First-principles data

With r2SCAN molecular dynamics, we obtain for the recoil ejection of Si from the surface of 4H-SiC(000-1):H, one H per outermost C atom (individual trajectory of silicon recoiling perpendicularly outward from 1.70 Å below the slab's highest atom, initial kinetic energy 17.81 eV, 4 Si–C bonds to the surface, 0 K, 0.98 nm² cell) an attractive force drawing Si back to the surface after 54.55 fs of 2.52 eV/Å, an attractive force drawing Si back to the surface after 78.99 fs of 0.07 eV/Å and an attractive force drawing Si back to the surface after 111.68 fs of 0.25 eV/Å.

Calculations on the recoil ejection of Si from the surface of Si0.5Ge0.5(100)-2×1 passivated with one hydrogen atom per dimer atom (kick along the outward normal to the Si atom, which has 3 Si-Ge and 1 Si-Si bonds to the surface and lies 2.69 Å below the highest atom, 1.22 nm² cell at 0 K, one trajectory after a recoil of 11.6 eV) with r2SCAN molecular dynamics yield an attractive force drawing Si back to the surface after 6.16 fs of 4.86 eV/Å, an attractive force drawing Si back to the surface after 13.05 fs of 4.05 eV/Å, an attractive force drawing Si back to the surface after 19.52 fs of 2.05 eV/Å, an attractive force drawing Si back to the surface after 27.62 fs of 1.05 eV/Å, an attractive force drawing Si back to the surface after 36.2 fs of 1.47 eV/Å and an attractive force drawing Si back to the surface after 45.46 fs of 2.03 eV/Å.

With r2SCAN molecular dynamics, we obtain for the recoil ejection of Si from the surface of Si(100)-(2×1):Br with one Br per dimer Si atom (Si kicked along the outward surface normal with 17.93 eV, bonded by 4 Si-Si bonds, 3.31 Å beneath the topmost atom, 1.18 nm² supercell, T = 0 K, single trajectory) an attractive force drawing Si back to the surface after 44.91 fs of 0.26 eV/Å, an attractive force drawing Si back to the surface after 55.17 fs of -0.01 eV/Å, an attractive force drawing Si back to the surface after 65.16 fs of 1.01 eV/Å, an attractive force drawing Si back to the surface after 75.88 fs of 1.16 eV/Å, an attractive force drawing Si back to the surface after 87.8 fs of 1.03 eV/Å and an attractive force drawing Si back to the surface after 100.85 fs of 0.46 eV/Å.